- the reaction HI* → H* + I* on Mo(110) precovered with 10.7 F per nm², 1.12 nm² cell: harmonic transition-state theory on rev-vdW-DF2 (remark: this method missed its lab check on clean surfaces' barriers; the layer has a lower arrangement that the search missed; the layer rearranges into a higher form than its reference, and a lower one may exist; any barrier to entering the layer is left out; the saddle is mainly another motion than the bond's breaking) log₁₀ of the reaction probability per gas-surface collision at 300 °C, without blocking by the layer 0.0
- the reaction RuOF4* → RuOF3* + F* on Ru(0001) precovered with 5.9 CH3 per nm², 1.02 nm² cell: harmonic transition-state theory on rev-vdW-DF2 (remark: this method missed its lab check on clean surfaces' barriers; the saddle has no imaginary mode on a rigid slab; any barrier to entering the layer is left out; may be too fast, as any rise to the separated fragments isn't counted) log₁₀ of the reaction probability per gas-surface collision at 300 °C, without blocking by the layer 0.0